DFT results

r²SCAN run on monoclinic Sn₉Sb₆OSe₂ (Cm, no. 8) finished: shear modulus G = 17 GPa, Young's modulus = 44 GPa
r²SCAN+rVV10 run on trigonal Co₃CuTe₆ (P-31m, no. 162) finished: V/N = 21 Å³ per atom
r²SCAN run on MgZnO2 (Pna21), (210) surface finished: surface energy = 1.4 J m⁻²
r²SCAN run on orthorhombic Sn₄In₂Fe₄Mn₂Sc (Cmmm, no. 65) finished: V/N = 18 Å³ per atom
a fit to the RPA's screening (on r²SCAN's bands) run on orthorhombic ordered Os₂Ge₀.₅Si₂.₅ (P2₁2₁2, no. 18) finished: screening wave vector = 1.44 Å⁻¹
r²SCAN run on monoclinic Hf₃₅Al₁₂N₂₅ (C2/m, no. 12) finished: shear modulus G = 131 GPa, Young's modulus = 323 GPa
r²SCAN run on monoclinic Sc₃SbS₆ (C2/m, no. 12) finished: net magnetic moment μ = 0.0 μB per atom
HSE run on ScTaO4 (P-421m) finished: calculated direct band gap = 5.07 eV, calculated E_gap with SO coupling = 4.73 eV
r²SCAN run on tetragonal GaMn₅Si (P4/nmm, no. 129) finished: enthalpy of formation = -0.2 eV/atom
HSE run on triclinic ordered AgCuMg₀.₅Cd₀.₅SiTe₄ (P1, no. 1), carriers: holes finished: HSE06 hole effective mass along the lightest direction = 0.30 m_e, HSE06 hole effective mass along the heaviest direction = 0.96 m_e, assured m*_DOS,h (HSE06) = 0.46 m_e, hole Fermi surface complexity factor (HSE06) = 0.9, assured hole complexity factor calculated with the HSE06 hybrid functional = 0.9, min[E_VB1(k) − E_VB2(k)] for the top two valence bands near the VBM (HSE06) = 0.04 eV
HSE run on cubic La₃AsTe₃ (P2₁3, no. 198) finished: calculated direct band gap = 1.32 eV
DD-r²SCANH with spin-orbit coupling run on rhombohedral Y₃Rb₂BO₄N₂ (R-3m, no. 166) finished: energy by which the lowest direct gap exceeds the band gap with the DD-r2SCANH functional = 0.28 eV